Computed values

compound  space group  case  method  remark  result
Al3BN4  P-43m  ε_biax = +1.2% in the (001) plane  PET-OMat-S (machine-learned potential)  -  total energy per atom referenced to zero strain 3.217 meV atom⁻¹; average in-plane stress (tensile positive) 4.387 GPa
ZnHgF3  R-3c  -  SevenNet-l3i5 (machine-learned potential)  -  lowest zone-centre optic mode frequency (negative when imaginary) -31.18 cm-1
SrMg2Al intermetallic  P4/mmm  -  PET-MAD-S 1.6 (machine-learned potential)  -  C44 37.08 GPa; ν (Hill average) 0.245; longitudinal wave velocity of the polycrystalline aggregate 4.766 km s⁻¹; transverse acoustic velocity vT in polycrystalline form 2.768 km s⁻¹; Debye temperature (elastic) 306.4 K
Al4C2Sn  R3m  -  DFT (r2SCAN)  -  DOS near EF (about ±0.2 eV) 0.215 states/eV per atom
cesium manganese boride (CsMn2B2)  I4/mmm  -  BLYP  doubtful: it includes the strain energy of another functional's geometry  enthalpy of formation 0.1 eV per atom
ordered Mg0.25Cd0.5Zn0.25Te  I-4  ε_biax = +1% in the (001) plane  DFT (PBEsol)  -  calculated minimum direct energy gap 0.931 eV
MnFePt6 intermetallic  I4/mmm  -  MACE-MPA-0 (machine-learned potential)  -  VRH shear modulus G 93.79 GPa; Young's modulus E in the Hill approximation 249.4 GPa; ν (Hill average) 0.330; longitudinal wave velocity of the polycrystalline aggregate 4.577 km s⁻¹; transverse acoustic velocity vT in polycrystalline form 2.307 km s⁻¹; Debye temperature (elastic) 311.6 K
manganese phosphorus triselenide  -  freestanding sheet  DFT (PBE)  not the ground state  DOS near EF (about ±0.2 eV) 0.410 states/eV per atom; spin polarisation near the Fermi level 55.56 %; max. atomic spin moment ms 4.016 Bohr magnetons
calcium tellurite  P2_1/m  -  DFT (r2SCAN)  -  calculated electronic band gap 3.2 eV
aluminum gallium nitride (AlGa2N3)  Imm2  +1.5% biaxial strain in (001), no Poisson relaxation  DFT (PBEsol)  -  mean nearest-neighbour (NN) spacing 1.929 Å; minimum distance from Ga to its nearest neighbors 1.966 Å; maximum distance from Ga to its first-shell neighbors 1.974 Å
LiLaSn2O6  I-42m  -  DFT (PBEsol)  doubtful  hole conductivity effective mass (directional harmonic mean) 1.954 mₑ
B6N5P  Cm  ε_biax = -2% in the (010) plane  DFT (r2SCAN)  -  hole conductivity effective mass (directional harmonic mean) 0.350 mₑ; total energy per atom referenced to zero strain 15.09 meV atom⁻¹; average in-plane stress (tensile positive) -18.41 GPa